First-principles data

Cu3BaO4 (Cmmm) (at 600 kelvin) was studied in DFT (r2SCAN), where its frequency below which phonons contribute 50% of κL equals 74 cm-1 and its frequency below which phonons contribute 90% of κL equals 259 cm-1.
Within DFT (r2SCAN), ScBiCa2O6 (P2_1/c) (at 600 kelvin) is found to have a frequency below which phonons contribute 50% of κL of 58 cm-1 and a frequency below which phonons contribute 90% of κL of 232 cm-1.
Within DFT (r2SCAN), AlCr3VS8 (R3m) (at 300 K) is found to have a frequency below which phonons contribute 50% of κL of 55 cm-1 and a frequency below which phonons contribute 90% of κL of 108 cm-1.
ZrTeS2 (P2_1/m) (at 600 kelvin) was studied in r2SCAN+rVV10, where its frequency below which phonons contribute 50% of κL equals 49 cm-1 and its frequency below which phonons contribute 90% of κL equals 137 cm-1.
Ag2O3 (Fdd2) (at 600 kelvin) was studied in DFT (r2SCAN), where its frequency below which phonons contribute 50% of κL equals 69 cm-1 and its frequency below which phonons contribute 90% of κL equals 138 cm-1.
Within r2SCAN+rVV10, wurtzite AlSb (P6_3mc) (at 600 kelvin) is found to have a frequency below which phonons contribute 50% of κL of 55 cm-1 and a frequency below which phonons contribute 90% of κL of 100 cm-1.
AlPSe4 (P-42c) (at 300 K) was studied in r2SCAN+rVV10, where its frequency below which phonons contribute 50% of κL equals 98 cm-1 and its frequency below which phonons contribute 90% of κL equals 235 cm-1.
Within DFT (r2SCAN), LiNbO3-type ZnPbO3 (at 300 kelvin) is found to have a frequency below which phonons contribute 50% of κL of 48 cm-1 and a frequency below which phonons contribute 90% of κL of 148 cm-1.
Within DFT (r2SCAN), PbCa3H2 (Cmcm) (at 600 kelvin) is found to have a frequency below which phonons contribute 50% of κL of 37 cm-1 and a frequency below which phonons contribute 90% of κL of 207 cm-1.
Within DFT (r2SCAN), FeSbSe (P2_1/c) (at 600 kelvin) is found to have a frequency below which phonons contribute 50% of κL of 71 cm-1 and a frequency below which phonons contribute 90% of κL of 137 cm-1.
RhFeZnO4 (Imma) (at 300 kelvin) was studied in r2SCAN+U, where its frequency below which phonons contribute 50% of κL equals 65 cm-1 and its frequency below which phonons contribute 90% of κL equals 179 cm-1.
TaAlO4 (Pnc2) (at 300 kelvin) was studied in DFT (r2SCAN), where its frequency below which phonons contribute 50% of κL equals 72 cm-1 and its frequency below which phonons contribute 90% of κL equals 262 cm-1.
Within DFT (r2SCAN), K3B6O10Cl (R3m) (at 300 kelvin) is found to have a frequency below which phonons contribute 50% of κL of 67 cm-1 and a frequency below which phonons contribute 90% of κL of 548 cm-1.
GdLa15O24 (C2) (at 300 kelvin) was studied in DFT (r2SCAN), where its frequency below which phonons contribute 50% of κL equals 46 cm-1 and its frequency below which phonons contribute 90% of κL equals 100 cm-1.
CoTeO4 (P21/c) (at 600 K) was studied in r2SCAN+U, where its frequency below which phonons contribute 50% of κL equals 90 cm-1 and its frequency below which phonons contribute 90% of κL equals 207 cm-1.
Within DFT (r2SCAN), Zr3HfO8 (P-1) (at 300 kelvin) is found to have a frequency below which phonons contribute 50% of κL of 74 cm-1 and a frequency below which phonons contribute 90% of κL of 276 cm-1.
GaSi23 (Pm-3n) (at 300 kelvin) was studied in DFT (r2SCAN), where its frequency below which phonons contribute 50% of κL equals 94 cm-1 and its frequency below which phonons contribute 90% of κL equals 240 cm-1.
Within r2SCAN+rVV10, MgTe (R-3m) (at 300 K) is found to have a frequency below which phonons contribute 50% of κL of 33 cm-1 and a frequency below which phonons contribute 90% of κL of 73 cm-1.
Within DFT (r2SCAN), CuMgO2 (Cmme) (at 300 K) is found to have a frequency below which phonons contribute 50% of κL of 96 cm-1 and a frequency below which phonons contribute 90% of κL of 299 cm-1.
MnZnSi2O6 (C2/c) (at 300 kelvin) was studied in r2SCAN+U, where its frequency below which phonons contribute 50% of κL equals 72 cm-1 and its frequency below which phonons contribute 90% of κL equals 283 cm-1.
CrIrF6 (R-3) (at 300 K) was studied in r2SCAN+U, where its frequency below which phonons contribute 50% of κL equals 66 cm-1 and its frequency below which phonons contribute 90% of κL equals 134 cm-1.
Sm2O2CN2 (P-3m1) (at 300 kelvin) was studied in DFT (r2SCAN), where its frequency below which phonons contribute 50% of κL equals 74 cm-1 and its frequency below which phonons contribute 90% of κL equals 160 cm-1.
Within DFT (r2SCAN), Ca6Sn2NH (Fm-3m) (at 300 K) is found to have a frequency below which phonons contribute 50% of κL of 61 cm-1 and a frequency below which phonons contribute 90% of κL of 144 cm-1.
V2MoF8 (C2/m) (at 600 K) was studied in r2SCAN+U, where its frequency below which phonons contribute 50% of κL equals 61 cm-1 and its frequency below which phonons contribute 90% of κL equals 235 cm-1.